DFT results

compound	symmetry	case	method	remark	result
TiPd2	I4/mmm	-	rMS-RPBEl	-	mean density of states in a window of roughly ±0.4 eV centred on E_F 0.624 states/eV per atom
LaNiSiN	P4/nmm	(100)-oriented surface, thickness t = 7.6 Å	SevenNet-l3i5 (machine-learned potential)	-	surface energy 0.94 J m-2
Y3Ag2Al	P4/mmm	(110) surface, 10.1 Å film	r2SCAN	-	mean density of states in a window of roughly ±0.2 eV centred on E_F 0.810 states/eV per atom
HfNb2TiO8	Imm2	-	r2SCAN	-	mean atomic volume 11.7 Å3/atom
AgCuBiO4	Imma	neutral point defect Bi_i, calculated in a cell of 28 atoms	HSE06	-	mean density of states in a window of roughly ±0.4 eV centred on E_F 0.046 states/eV per atom; spin polarization ratio near the Fermi energy 29.67 %; total spin moment per cell 1 Bohr magnetons; maximum atom-resolved spin moment 0.713 Bohr magnetons
AgTe3I	Pmna	point defect S_Te (3-fold site), substitution level 1/24	mBEEF	doubtful: it includes the strain energy of another functional's geometry	energy of substitution 0.18 eV
CoAuCu4Sn6	C2/m	-	HSE06	doubtful: it includes the strain energy of another functional's geometry	ΔE_f 0.00 eV atom⁻¹
V4AuC3	P63/mmc	-	r2SCAN	-	unit cell dimension a 2.920 angstrom; cell length c 23.06 angstrom